DFT results

WTaCuAl5 (space group P4/mmm)
functional: DFT-PBE
mass density: 7.642 g/cm³
mean nearest-neighbour distance: 2.688 Å
cell parameter a: 3.801 Å
length of lattice vector c: 8.471 Å
mean bond length between the Ta site and its 12 nearest neighbours: 2.773 Å

Cs2FeCdC6N6 (space group Fm-3m), ε_biax = +2.4% in the (001) plane
functional: DFT-PBE
mass density: 3.008 g/cm³
mean nearest-neighbour distance: 1.626 Å
shortest Cs–neighbor distance in the first coordination shell: 3.851 Å
longest Cs bond length in the first coordination shell: 3.992 Å
εzz (z normal to the (001) plane): -1.680 %

aluminum tantalate (space group C2/c), at a pressure of 3 GPa
functional: DFT-PBEsol
mass density: 8.101 g/cm³
mean nearest-neighbour distance: 1.847 Å
minimum distance from Al to any other atom: 1.810 Å
experimental value: AlTaO4 (alumotantite, Pbcn) at ambient pressure: density = 7.47 g/cm³

Ir2GeSi (space group Pmn21)
functional: DFT-PBEsol
mass density: 13.69 g/cm³
mean nearest-neighbour distance: 2.451 Å
cell parameter a: 3.360 Å
unit cell dimension b: 5.582 Å
length of lattice vector c: 6.275 Å
mean bond length between the Ir site and its 10 nearest neighbours: 2.679 Å

rutile HfO2 (space group P42/mnm)
functional: DFT-PBE
mass density: 9.143 g/cm³
mean nearest-neighbour distance: 2.098 Å
cell parameter a: 4.865 Å
length of lattice vector c: 3.230 Å
mean bond length between the Hf site and its 6 nearest neighbours: 2.099 Å
experimental value: HfO2 (phase not stated): density = 10.108 g/cm³ (X-ray diffraction)

Pd4GeSi (space group P-6m2)
functional: DFT-PBE
mass density: 9.799 g/cm³
mean nearest-neighbour distance: 2.571 Å
cell parameter a: 4.259 Å
length of lattice vector c: 5.680 Å
d_avg (Pd site to first-shell neighbours): 2.794 Å

InAl2NSb2 (space group I-4m2)
functional: DFT-PBE
mass density: 5.112 g/cm³
mean nearest-neighbour distance: 2.399 Å
cell parameter a: 3.983 Å
length of lattice vector c: 17.46 Å
mean bond length between the Sb site and its 4 nearest neighbours: 2.726 Å

NaBaHfBiO6 (space group F-43m)
functional: DFT-PBE
mass density: 7.281 g/cm³

WTaSe4 (space group P-6m2)
functional: rev-vdW-DF2
mass density: 8.826 g/cm³
mean nearest-neighbour distance: 2.576 Å
cell parameter a: 3.376 Å
length of lattice vector c: 12.97 Å
mean bond length between the Ta site and its 6 nearest neighbours: 2.591 Å
experimental value: W0.50Ta0.50Se2 (alloy, CdCl2 type, R-3m): density = 8.999 g/cm³ (powder, X-ray density)

InAl2P3 (space group Imm2)
functional: DFT-PBE
mass density: 3.215 g/cm³
mean nearest-neighbour distance: 2.408 Å
cell parameter a: 3.992 Å
unit cell dimension b: 11.98 Å
length of lattice vector c: 5.653 Å
mean bond length between the P site and its 4 nearest neighbours: 2.449 Å

Ca2FeNbO6 (space group P4/mmm)
functional: DFT-PBEsol
mass density: 4.671 g/cm³
mean nearest-neighbour distance: 2.041 Å
cell parameter a: 3.879 Å
length of lattice vector c: 7.677 Å
mean bond length between the Ca site and its 12 nearest neighbours: 2.744 Å

Sc2InN3 (space group Immm)
functional: DFT-PBE
mass density: 5.667 g/cm³
mean nearest-neighbour distance: 2.248 Å
cell parameter a: 3.253 Å
unit cell dimension b: 4.588 Å
length of lattice vector c: 9.687 Å
mean bond length between the In site and its 6 nearest neighbours: 2.336 Å